DFT results

Task: estimate the HSE06 on r2SCAN geometries result for an O atom (bonded to 3 In and 1 Zn; 3.46 Å from the defect) at an O vacancy holding one H (charge +1; as H on metal; the missing O was bonded to 4 In; nearest metals In at 2.0 Å, In at 2.3 Å, In at 2.5 Å, In at 2.9 Å and Zn at 3.4 Å) in amorphous indium-zinc oxide (5:1 In:Zn) (remark: such values missed their lab check; a learned potential made the glass).
Answer: quadrupole coupling C_Q of ¹⁷O 2.76 MHz

Task: estimate the HSE06 on r2SCAN geometries result for an O atom (bonded to 1 In and 3 Zn; 3.47 Å from the defect) at an O vacancy (charge 0; the missing O was bonded to 3 Zn; nearest metals Zn at 1.6 Å, Zn at 1.7 Å, Zn at 2.1 Å, Zn at 3.0 Å and Zn at 3.0 Å) in amorphous In-Ga-Zn-O (In:Ga:Zn = 1:1:4) (remark: such values missed their lab check; a learned potential made the glass).
Answer: quadrupole coupling C_Q of ¹⁷O 2.35 MHz

Q: What does DFT-r2SCAN give for an O atom (bonded to 2 In, 1 Ga and 1 Zn; 2.78 Å from the defect) at an O vacancy (charge +2; the missing O was bonded to 2 In and 1 Zn; nearest metals In at 2.3 Å, In at 2.5 Å, Zn at 2.8 Å, Ga at 2.9 Å and Ga at 3.0 Å) in amorphous In-Ga-Zn-O (In:Ga:Zn = 2:1:3) (remark: such values missed their lab check; a learned potential made the glass)?
A: The quadrupole coupling C_Q of ¹⁷O is 4.48 MHz and the field-gradient asymmetry η is 0.77.

Task: estimate the DFT-r2SCAN result for an O atom (bonded to 2 In and 1 Ga at 1.85 to 2.21 Å) in amorphous In-Ga-Zn-O (In:Ga:Zn = 2:3:1) (defect-free, quenched sample 3) (remark: such values missed their lab check; a learned potential made the glass).
Answer: quadrupole coupling C_Q of ¹⁷O 4.72 MHz and field-gradient asymmetry η 0.71